Calculated properties

According to ωB97M-V/SMD//B3LYP-D4, the aqueous cleavage of the Si-O bond of SiH(OSiH3)2-OSiH3 (a cluster model of hydrogen silsesquioxane) by HF2⁻ (3 further explicit waters, etchant at 1 mol/L) (remark: this method missed its lab check) has a ΔG(separated reactants → reactant complex) at 25 °C of 39.4 kJ mol⁻¹ and a G_rel of the product complex (25 °C, reference: infinitely separated reactants) of 9.3 kJ mol⁻¹.

According to rev-vdW-DF2//r²SCAN+rVV10, the reaction HCOOH → O2CH* + H* (by O-H scission) on OH-terminated amorphous HfO2 (6.7 OH nm⁻²) (cell footprint 1.19 nm²) (remark: r2SCAN+rVV10 missed its lab check on barriers; one patch of a glass that a learned potential made; the saddle may be that of another motion) has an energy barrier with respect to the adsorbed state of 0.33 eV and a TS energy relative to separated reactants of -0.74 eV.

According to PBE0-D3(BJ)//ωB97X-D3(BJ), the gas-phase dissociation WOF4(AsH3) → WOF4 + AsH3 (remark: not checked against measurements) has a bond cleavage energy at 0 K of 0.36 eV.

According to optB86b-vdW, a parallel bilayer of MoSe2 on WSe2 in AbA CaC stacking (sites lettered from the bottom, anions in capitals, strained to a common lattice) (remark: not checked against measurements) has a Δφ (electrostatic potential in vacuum, above minus below) of 11.0 mV, a rigid-layer shear mode frequency of 16.0 cm⁻¹ and an ω_LBM (rigid layers) of 27.1 cm⁻¹.

At the r²SCAN+rVV10 level, the etch step (*Ge)SiI3 + I2(g) → *GeI + SiI4(g) (I2 breaking the last Si-Ge back bond) on H-covered Ge(111) with one adatom bound to each topmost Ge (computational cell spanning 1.25 nm² in the surface plane) (remark: its k-points omit Γ, so the gap may be too wide) shows a slab HOMO energy vs. vacuum before the reaction step of -4.91 eV, a LUMO level of the slab before the etch step (E_vac = 0) of -3.42 eV, an E_HOMO − E_vac of the slab (after the step, any gaseous product desorbed) of -4.95 eV and a lowest unoccupied orbital energy ε_LUMO of the slab relative to E_vac (post-step, any volatile product removed) of -3.46 eV.

At the r²SCAN+rVV10 level, the reaction Ru(tmm)(CO)3 → Ru(tmm)(CO)2* + CO (Ru(tmm)(CO)3 = tricarbonyl(trimethylenemethane)ruthenium) on 4H-SiC(0001) surface with one OH group bonded to each topmost Si (cell footprint 0.98 nm²) (remark: on the hexagonally stacked one of this polytype's two terraces) shows a transition-state Bader charge of the reacting O atom of -1.47 e, a transition-state Bader charge of the reacting Ru atom of 0.82 e and a transition-state Bader charge of the reacting C atom of 1.18 e.

At the r²SCAN+rVV10//rev-vdW-DF2 level, the reaction TiCpCl3* + H* → TiCpCl2* + HCl* on Al-terminated Al3Ti(110) (remark: the same calculation in rev-vdW-DF2 missed its lab check; may include the slab's own magnetism; only an estimate, as no saddle converged) shows a ΔE‡ from the separately adsorbed reactants of 0.91 eV.

At the HSEsol level, the fluorine–aluminum complex (F_i–Al_Ga) in ZnGaInO4 in #10 (cation-ordered cell, minimum-energy defect configuration for every charge state) (remark: not checked against measurements) shows a (0/-1) level relative to the valence band maximum of 0.89 eV, a rate of change with pressure of E_T − E_V for the (0/-1) level of -21 meV/GPa and a pressure coefficient of E_C − ε(0/-1) of 43 meV/GPa.

At the HSE06-D3(BJ)//r²SCAN+rVV10 level, the etch step (*O)(*Si)(*SiH)SiF + HF(g) + H2O(g) → (*Si)(*SiH)SiF2···*OH + H2O(g) (HF adding across the Si-O back bond, with H2O as the proton's relay; O inserted in one of its back bonds) on Si(100)-(2×1), with one H on each dimer atom (1.18 nm² cell) (remark: its k-points omit Γ, so the gap may be too wide) shows a lowest unoccupied orbital energy ε_LUMO of the slab relative to E_vac (post-step, any volatile product removed) of -3.62 eV.

At the r²SCAN-D4/SMD//B3LYP-D4 with no outer waters and a literature proton hydration energy level, the electrode reaction [Sn(OH)3(H2O)3]⁺ + 2 e⁻ = [Sn(OH)3]⁻ + 3 H2O in water (remark: the same calculation in ωB97M-V/SMD missed its lab check; the method's mean absolute error on like measurements is 0.26 V) shows a standard potential E° vs. SHE of -0.03 V.

At the DFT-r2SCAN level, an O atom (neighbours Ga at 1.84 Å (which has 4 O), Ga at 1.87 Å (3 O), Zn at 2.03 Å (4 O); 3.14 Å from the defect) at an O vacancy holding one H (charge 0; as H on metal; the missing O was bonded to 2 Ga and 1 Zn; nearest metals Ga at 1.9 Å, Ga at 1.9 Å, Zn at 2.0 Å, Ga at 3.6 Å and Ga at 3.6 Å) in amorphous gallium zinc oxide with an atomic Ga:Zn ratio of 1:1 (remark: a learned potential made the glass; it may ionize in a larger cell; this form is never the stable one in HSE06) shows a s-projected atomic spin population (PAW sphere) of 0.011 electrons and an α minus β p-electron population in the atom's PAW sphere of 0.061 electrons.

At the DFT (LDA) level, monoclinic (P21/c) ZrO2 with Gd on 12.5% of the cation sites and compensating vacancies on 3.12% of the O sites (clamped to the polar phase's (001) plane at 0% biaxial strain, in its own lowest orientation, one quasi-random Zr28Gd4O62 cell) (remark: not checked against measurements) shows a mean static relative permittivity at constant strain of 19.1, a static permittivity normal to the film at fixed strain, with its long axis along the film's normal and its twofold axis in the film's plane of 16.4, an ε_∞ (mean) of 5.16, a smallest principal component of the clamped static dielectric tensor of 16.3, an ε_2^S (static, ε_1^S ≤ ε_2^S ≤ ε_3^S, principal values) of 19.9 and a largest principal low-frequency dielectric constant, clamped (fixed strain) of 21.0.

At the DFT-HSE06 level, wurtzite AlN with Sb on 33.3% of the cation sites (stress-free, one quasi-random Al32Sb16N48 cell, single domain) (remark: not checked against measurements; functionals disagree widely) shows a piezoelectric tensor element e33 of 0.64 C m⁻².

According to rev-vdW-DF2//r²SCAN+rVV10, the reaction [C2H3O2]* + MoO2Cl2 → Cl* + [C2H3O2]MoO2Cl* at a full inhibitor layer of acetic acid (bound by AcOH + OH* → C2H3O2* + H2O; 3.9 per nm²), less one molecule per cell, on OH-terminated amorphous Ta2O5 (4.7 OH nm⁻²) (cell footprint 1.27 nm²) (remark: not checked against measurements; one patch of a glass that a learned potential made; the slab has a lower form) has a TS energy relative to separated reactants of -0.80 eV and an energy barrier with respect to the adsorbed state of 0.66 eV.

According to DFT-HSE06, a tin atom occupying a tungsten lattice site in 2H-WSe2 in #194 (remark: a charge may not be stable) has a (+1/0) level relative to the valence band maximum of 0.03 eV and a (+1/0) level's depth below the conduction band minimum of 1.48 eV.

At the HSE06-D3(BJ)//r²SCAN+rVV10 level, the ligand transfer Cl* + Zn(C2H5)2 → C2H5* + ZnCl(C2H5), which hands C2H5 to a top Ni atom (originally bonded to 5 Cl) on NiCl2(10-14) (1.44 nm² cell) (remark: not checked against measurements) shows an adsorption energy before reaction (negative if bound) of -0.82 eV.

At the transition-state theory on CCSD(T)//PBE0-D3(BJ) level, the gas-phase reaction AsCl3 + H2O → AsCl2(OH) + HCl (remark: not checked against measurements; the barrier from the reactants' complex may be much higher) shows a log10(k_obs/s⁻¹) under pseudo-first-order conditions, 100 Pa co-reactant, 200 °C of -5.5, a log10(k_obs/s⁻¹) under pseudo-first-order conditions, 100 Pa co-reactant, 300 °C of -4.1 and a log10(k_obs/s⁻¹) under pseudo-first-order conditions, 100 Pa co-reactant, 400 °C of -3.1.

According to optB88-vdW//rev-vdW-DF2, the reaction Ru(tmm)* → Ru* + tmm* on Ru(0001) (tmm: trimethylenemethane) (remark: this method puts whole depositions too far uphill) has a reaction energy at infinite separation of the adsorbed species of -0.46 eV.

At the DFT-r2SCAN level, an O atom (bonded to 2 In and 2 Zn; 3.11 Å from the defect) at an O vacancy holding one H (charge +1; as H on metal; the missing O was bonded to 3 In and 1 Zn; nearest metals Zn at 1.9 Å, In at 2.2 Å, In at 2.6 Å, In at 2.7 Å and Zn at 2.7 Å) in amorphous indium zinc oxide with an atomic In:Zn ratio of 1:1 (remark: not checked against measurements; a learned potential made the glass; without the cell's charged background, about 0.2 eV higher per unit of positive charge; with the core hole its sign may differ) shows an O 1s binding energy shift in the initial-state approximation, relative to the O mean in the pristine film of 0.18 eV and an initial-state ΔBE(O 1s) vs. the same atom without the defect of 0.22 eV.

At the ωB97M-V//ωB97X-D3(BJ) level, gaseous WHCl5 (name: pentachlorohydridotungsten) (remark: not checked against measurements; far from the other functionals) shows a vertical electron detachment energy of the anion of 4.23 eV.

At the rev-vdW-DF2 level, the reaction AlH(Me-amd)* → Al(Me-amd)* + H* on Al/Ni-terminated NiAl(110) (Me-amd: N,N'-dimethylacetamidinate) shows an Al–H distance in the transition state, breaking bond of 2.54 angstrom, a ν_imag of the transition state (magnitude, slab frozen) of 374 cm⁻¹, a net Bader charge of the adsorbate at the transition state of 0.65 e and a ΔZPE‡ (forward) of -0.05 eV.

According to LAK on r²SCAN geometries, an O atom (bonded to 3 In and 1 Zn; 3.03 Å from the defect) at interstitial H (charge -1; as H on metal; nearest metals In at 1.9 Å, Zn at 1.9 Å, Zn at 3.0 Å, In at 3.1 Å and In at 3.3 Å) in amorphous phase of In-Ga-Zn-O with 5:1:6 cation stoichiometry (remark: such values missed their lab check; a learned potential made the glass; usually not the lowest form at this charge) has a ¹⁷O QCC (C_Q) of -3.60 MHz.

According to DFT-HSE06, Ag migration by the interstitial mechanism in MgO in Fm-3m (path: the lowest for long-range travel, charge +1) (remark: a rival form or path lies close; not checked against measurements) has a migration volume ΔV_m = ∂E_m/∂P of -0.2 Å³, a minimum ∂E_m/∂ε_biax over orientations, (001) plane, tensile strain positive of -291 meV/%, a maximum ∂E_m/∂ε_biax over orientations, (001) plane, tensile strain positive of 150 meV/%, a lowest (signed) strain coefficient of the migration energy among orientations, under uniaxial tension along [110] of -162 meV/% and a highest change in migration barrier per unit tensile strain over all orientations, uniaxial stress along [110] of 71 meV/%.

According to scalar-relativistic ωB97M-V, an isolated pair of neutral Sn and Tl atoms (lowest electronic state found, relative to the separate atoms) (remark: not checked against measurements; lacks spin-orbit coupling, which matters here) has an interaction energy ΔE_int at 2 Å of 3.906 eV, an interaction energy ΔE_int at 2.2 Å of 0.817 eV, an interaction energy ΔE_int at 2.4 Å of -0.792 eV and an interaction energy ΔE_int at 2.6 Å of -1.480 eV.